Computed values

Within ωB97X-D3(BJ), gaseous Nb(vinyl)F4⁻ (doublet, anion of: tetrafluoro(vinyl)niobium) is found to have a largest F-Nb-F angle of 177 degrees.